Formula  Symmetry  Functional  Result
tetragonal BaCuAsS$_4$  No. 82  GGA-PBEsol  stiffness matrix element C13 25.57 GPa; stiffness matrix element C33 32.46 GPa; stiffness matrix element C44 12.67 GPa; polycrystalline Poisson's ratio ν (Hill average) 0.320
Co2Ag3Cu  P3m1  r²SCAN  stiffness matrix element C13 75.26 GPa; stiffness matrix element C33 204.7 GPa; stiffness matrix element C44 29.35 GPa; max. atomic spin moment m$_s$ 2.084 μ_B; polycrystalline Poisson's ratio ν (Hill average) 0.352; longitudinal wave speed c$_L$ in a polycrystal 4.432 km/s
SrAg2Te2  I4/mmm  LDA  stiffness matrix element C13 39.62 GPa; stiffness matrix element C33 108.5 GPa; stiffness matrix element C44 11.15 GPa; polycrystalline Poisson's ratio ν (Hill average) 0.352; longitudinal wave speed c$_L$ in a polycrystal 3.385 km/s; shear sound speed (polycrystalline) 1.616 km/s
FrICl2  R-3m  SG4  stiffness matrix element C13 3.83 GPa; stiffness matrix element C33 20.78 GPa; stiffness matrix element C44 5.00 GPa; polycrystalline Poisson's ratio ν (Hill average) 0.252; longitudinal wave speed c$_L$ in a polycrystal 1.832 km/s; shear sound speed (polycrystalline) 1.055 km/s
trigonal FeMn$_2$CoNi$_8$  No. 162  r²SCAN  stiffness matrix element C13 101.8 GPa; stiffness matrix element C33 371.5 GPa; stiffness matrix element C44 62.81 GPa; max. atomic spin moment m$_s$ 3.547 μ_B; polycrystalline Poisson's ratio ν (Hill average) 0.318; longitudinal wave speed c$_L$ in a polycrystal 5.801 km/s
tetragonal Ni$_2$GaSi  No. 123  GGA-PBEsol  stiffness matrix element C13 150.3 GPa; stiffness matrix element C33 211.3 GPa; stiffness matrix element C44 64.75 GPa; polycrystalline Poisson's ratio ν (Hill average) 0.370; longitudinal wave speed c$_L$ in a polycrystal 5.583 km/s; shear sound speed (polycrystalline) 2.538 km/s
tetragonal Rh$_2$Pt  No. 139  GGA-PBEsol  stiffness matrix element C13 216.5 GPa; stiffness matrix element C33 437.3 GPa; stiffness matrix element C44 170.9 GPa; polycrystalline Poisson's ratio ν (Hill average) 0.286; longitudinal wave speed c$_L$ in a polycrystal 5.558 km/s; shear sound speed (polycrystalline) 3.043 km/s
Cr2GaC  R3m  GGA-PBEsol  stiffness matrix element C13 131.1 GPa; stiffness matrix element C33 377.7 GPa; stiffness matrix element C44 146.7 GPa; polycrystalline Poisson's ratio ν (Hill average) 0.226; longitudinal wave speed c$_L$ in a polycrystal 7.404 km/s; shear sound speed (polycrystalline) 4.406 km/s